{"compound": "PtAu", "space_group": "P4/mmm, No. 123", "method": "r2SCAN+D3(BJ)", "remark": "doubtful", "ΔH_mix from the Fm3̄m end members Pt and Au [meV per atom]": 72.17}